Calculated properties

DFT (r2SCAN) run on YIr2Al9 intermetallic [I4_1/amd] finished: volume = 16.3 A^3/atom